First-principles data

* low-density a-InGaZnO₄ (ρ = 5.24 g/cm³), O atom (bonded to 2 Ga and 1 Zn; 3.13 Å from the defect) at an O vacancy (charge 0; the missing O was bonded to 2 Ga and 1 Zn; nearest metals Ga at 1.6 Å, Ga at 1.7 Å, Zn at 2.6 Å, Ga at 3.3 Å and Zn at 3.5 Å): LAK on r2SCAN geometries (remark: such values missed their lab check; a learned potential made the glass) quadrupole coupling C_Q of ¹⁷O 5.10 MHz